compound, system, method, d(H–Si) at the TS (bond formed) [Å], "R(Sn-H) in the transition-state geometry, bond broken [Å]", lower bound on the TS imaginary frequency [cm⁻¹]
clean Si(001)-(2×1) apart from the reaction site, "reaction SnH2* → SnH* + H* (decomposition of an adsorbed fragment; the group's H moves to a surface Si atom that is bonded to its site) bridging neighbouring atoms of two dimers in one row (Si and Si), 2.36 nm² surface cell", r2SCAN+rVV10, 2.28, 1.83, 327